According to r2SCAN meta-GGA, tetragonal LaPt2Sn2 in P4/nmm has a volume per atom of 23 A^3/atom. According to VASP (PBEsol, Makov-Payne), threefold vacancy in HfO2, 5 nm on 3.34 nm of SiO2 has a binding energy of 0.000 eV, a MW of 4.29 V, a common logarithm of the retention lifetime in seconds of 7.54 and a log10 of the erase time in seconds of -0.566. According to VASP (LDA), Ga displaced from its lattice site in GaN at +2% strain has a critical electron energy for knock-on displacement of 438 keV, a Frenkel pair formation energy of 9.84 eV, a return barrier Eb of 0.694 eV and a pair relaxation volume ΔV_rel of 16.1 Å^3. At the VASP (RPBE) level, Re(0001) with a surface layer of Pt3Sn (T = 250 °C, strain = −1.5%) shows a minimum site-exchange energy with the second layer of 1.06 eV, a ΔE for CO adsorption of -0.471 eV, an adsorbate–substrate stretch frequency of on-top CO of 424 cm^-1 and a C–O stretch frequency of on-top CO of 2060 cm^-1. At the r²SCAN+rVV10 level, Cs2TeSe3 in Pnma shows a calculated band gap Eg of 1.7 eV. At the r2SCAN meta-GGA level, orthorhombic RbTaWO6 in Ima2 shows a calculated band gap Eg of 3.7 eV. Experiment gives RbTaWO6 (Fd-3m) a band gap of 3.8 eV (powder). At the r²SCAN+rVV10, against HSE06's band edges level, an In_Sn center in tetragonal TlSn2Cl5 in I4/mcm shows a defect donor level below the conduction band edge of 2.00 eV, an acceptor level above the VBM of 1.76 eV and a deepest defect transition level, from the nearer of the VBM and CBM of 1.76 eV. According to r2SCAN meta-GGA, a (1 1 2) slab of orthorhombic NaSr2Pd2 in Immm has a γ_surf of 0.6 J/m^2. According to r²SCAN+rVV10, rhombohedral Y2GeI2 in R-3m has a ρ_calc of 5.14 g cm⁻³, an energy above the convex hull of competing phases of -58 meV/atom and an energy of cohesion of 4.57 eV atom⁻¹. At the r2SCAN meta-GGA level, orthorhombic IrSi2 in Cmce shows a volume per atom of 15 A^3/atom. At the HSE (33% exact exchange) defect energies in mass action level, GaAs:Cd (N_Cd = 10^16 cm⁻³, T_growth = 850 °C, anion share = 0.45) shows a log₁₀ of the valence-band hole concentration in cm⁻³ of 16.00, a log10 of the solubility limit in cm⁻³ of 19.09 and a supersaturation Δμ of -1.20 eV. According to HSE06, with the vacuum from r²SCAN+rVV10, a (0001) slab of lucabindiite (KAs4O6Cl) has an ionisation energy calculated with HSE06 of 7.03 eV and an electron affinity χ of the lowest-energy surface calculated with HSE06 of 2.33 eV. According to RPBE, a (0 0 1) slab of tetragonal ThFe2Si2 in I4/mmm has a RPBE activation energy for NH3 dissociation from the gas phase of 0.29 eV, a RPBE activation energy for NH3* dissociation of 0.82 eV, a RPBE energy of the NH3 dissociation transition state relative to the gas-phase molecule and clean surface of 0.29 eV, a non-dissociative NH3 adsorption energy with the RPBE functional of -0.53 eV and a final-state energy EFS for NH3 dissociation (adjacent fragments, RPBE) of -0.93 eV. According to r2SCAN meta-GGA, rhombohedral Cu3Ga2Al3 in R3m has a formation energy of -0.2 eV atom⁻¹. According to r2SCAN meta-GGA, tetragonal PrIr2P2 in P4/nmm has a volume per atom of 17 A^3/atom. At the DFT (PBE) level, Ba3Ga2Al6 in I4/mmm shows a formation energy of -0.3 eV atom⁻¹.